Simulation summary

r2SCAN meta-GGA run on tetragonal AuAgY (space group I4mm, #107) finished: spectral reflectance R(λ) at 450 nm = 48 %, spectral reflectance R(λ) at 550 nm = 55 %, spectral reflectance R(λ) at 633 nm = 54 %, spectral reflectance R(λ) at 650 nm = 55 %
r2SCAN meta-GGA run on cubic RuNiFeGe (space group F-43m, #216) finished: spectral reflectance R(λ) at 450 nm = 53 %, spectral reflectance R(λ) at 550 nm = 58 %, spectral reflectance R(λ) at 633 nm = 49 %, spectral reflectance R(λ) at 650 nm = 49 %